First-principles data

compound	symmetry	system	functional	remark	result
Ba5V5O14	P-3m1	phosphorus on the vanadium site (P_{V}) (site 2 of 3), 1 out of 5	DFT (r2SCAN)	-	density of states within about 0.4 eV of the Fermi level 0.153 states/eV per atom; spin polarisation near the Fermi level 79.15 %; net spin moment of the cell 5 μB; largest spin moment on one atom 1.877 μB
L10 FeNi(110) slab	-	5.2 Å slab	PBEsol+DMFT	-	largest lasting moment of a d shell in the paramagnet 2.657 μB; largest instantaneous moment of a d shell 2.826 μB
barytocalcite BaCaC2O6	-	-	HISS	-	theoretical smallest direct gap 7.773 eV
Cs5CuO2Te	P4/mmm	neutral copper monovacancy (VCu), supercell of 36 atoms	DFT (r2SCAN)	doubtful	net spin moment of the cell 1 μB
Au3O4	P21/c	(001) surface, 8.1 Å film	DFT (r2SCAN)	-	work function 6.9 eV
Hg2ZnSeTe2	P3m1	neutral selenium monovacancy (VSe), 24-atom supercell, elemental reference states	DFT (PBEsol)	-	formation energy 1.7 eV
ordered Mg0.5Zn0.5S	Pna2_1	selenium on the sulfur site (SeS) (site 2 of 2), 1 out of 16	evGW0@r2SCAN	-	theoretical widest gap near the Fermi level 4.628 eV; theoretical gap between filled and empty levels 4.628 eV
Ta4PtNi	P4/mcc	(101) surface, 3.9 Å film	DFT (PBEsol)	-	density of states within about 0.2 eV of the Fermi level 1.181 states/eV per atom
Fe5Ag2Pt2Ni	Pmm2	-	HISS	-	theoretical band gap 0.0 eV
InGaWO6	P-421m	-	vdW-DF-cx	doubtful: it includes the strain energy of another functional's geometry	formation energy -2.0 eV per atom
Zr7SnNb2C4N6	Cm	distant pair	DFT (PBEsol)	-	lattice constant a 11.21 Å; lattice constant b 6.476 Å; lattice constant c 13.73 Å; shortest distance between the two Sn atoms 5.388 Å
Au3CuIn(001) slab	P2_1/c	4.2 Å slab	DFT (r2SCAN)	-	work function 4.7 eV
Fe3Al(100) slab	I4/mmm	10.0 Å slab	GAM	-	density of states within about 0.2 eV of the Fermi level 0.865 states/eV per atom; spin polarisation near the Fermi level -51.94 %; largest spin moment on one atom 2.853 μB
Ru6Al5P	C2/m	-	rSCAN	-	density of states within about 0.4 eV of the Fermi level 0.550 states/eV per atom
Au2Ag3Zn6(100) slab	C2/m	18.7 Å slab	GAM	doubtful: it includes the strain energy of another functional's geometry	surface energy 0.5 J/m²
LaCeInGe2	Cmmm	-	hybrid DFT (HSE06)	-	net magnetic moment 0.2 μB per atom
La2PtAu3Al4	P-4m2	neutral antisite gold on the lanthanum sublattice (AuLa), supercell of 30 atoms	hybrid DFT (HSE06)	-	density of states within about 0.4 eV of the Fermi level 0.408 states/eV per atom
YNiCuZn	R3m	-	PET-OMat-S (machine-learned potential)	-	bulk modulus 80 GPa
KFeMo2O8	P-3m1	(10-10) surface, 4.9 Å film	LDA+U	doubtful: it includes the strain energy of another functional's geometry	surface energy 2.2 J/m²
FrLi2As(010) slab	Pmmn	14.1 Å slab	DFT (r2SCAN)	-	surface energy 0.3 J/m²
La2Sc4Ge3O2(101) slab	I4/mmm	12.6 Å slab	hybrid DFT (HSE06)	-	work function 2.6 eV
LaHBr2	P6_3/mmc	freestanding sheet, 2 layers thick	HSEsol	-	theoretical band gap 5.0 eV
AgSnBi	I4mm	(100) surface, 8.4 Å film	HISS	doubtful: it includes the strain energy of another functional's geometry	surface energy 0.5 J/m²
LaMoO4	C2/c	(010) surface, 5.7 Å film	hybrid DFT (HSE06)	-	electron affinity 2.5 eV
Ca2AlF8	C2/m	-	DFT (PBEsol)	-	bulk modulus 72 GPa
YbCeSe3	Cmcm	(110) surface, 15.2 Å film	DFT (PBEsol)	doubtful	density of states within about 0.2 eV of the Fermi level 4.459 states/eV per atom
SrCu12	C2/m	neutral Cu vacancy (12-fold site), 26-atom cell	r2SCAN+rVV10+SOC	-	density of states within about 0.4 eV of the Fermi level 0.323 states/eV per atom
Sc3IrRh2Sn3	P-62m	(10-10) surface, 6.4 Å film	r2SCAN+SOC	-	theoretical band gap 0.0 eV
Ta2Co	I4/mcm	bismuth on the tantalum site (BiTa), 1 out of 16	hybrid DFT (HSE06)	-	substitution energy 1.5 eV
2H-SnS2	P-3m1	Ge substituting for Sn, 1 in 9	HSE06+D3(BJ)	doubtful: it includes the strain energy of another functional's geometry	substitution energy 0.8 eV
SbPS3	Pmn2_1	-	PET-OMAD-S (machine-learned potential)	doubtful: it includes the strain energy of another functional's geometry	formation energy -0.1 eV per atom
Fe2Pt2PdNi	Cm	-	DFT (PBEsol)	-	longitudinal speed of sound in a polycrystal 4.992 km/s; transverse speed of sound in a polycrystal 2.606 km/s; elastic Debye temperature 367.5 K